First-principles data

Compound & Space group & System & Method & Remark & Surface energy [J/m²] & measured \\
\hline
(11$\bar{2}$0)-oriented ScGaZnO$_4$ surface & R3m & 4.9 Å thick layer & r²SCAN & - & 1.42 & - \\
(11$\bar{2}$0)-oriented theta-tantalum nitride surface & P$\bar{6}$m2 & 7.3 Å thick layer & r²SCAN & - & 3.43 & - \\
(11$\bar{2}$0)-oriented In$_2$Ga$_2$As$_3$Sb surface & R3m & 4.2 Å thick layer & r²SCAN & doubtful: it includes the strain energy of another functional's geometry & 0.45 & - \\
(001)-oriented C49 zirconium disilicide surface & - & 7.4 Å thick layer & AM05 & doubtful: it includes the strain energy of another functional's geometry & 1.77 & - \\
KBiS2 & R-3m & (10-10) surface, 7.2 Å film & PBE+D3 & doubtful: it includes the strain energy of another functional's geometry & 0.76 & - \\
(11$\bar{2}$0)-oriented In$_2$Al$_3$P$_3$As$_2$ surface & R3m & 4.0 Å thick layer & PET-MAD-S 1.6 (machine-learned potential) & - & 0.64 & - \\
(001)-oriented InGaAlN$_3$ surface & P2$_1$ & 9.8 Å thick layer & PET-OMAD-S+D3(BJ) (machine-learned potential) & - & 2.42 & - \\
(111)-oriented fluorite calcium fluoride surface & - & 12.7 Å thick layer & GGA-PBE & - & 0.37 & surface energy = 0.45 J/m² (single crystal, (111) face, low temperature, cleavage) \\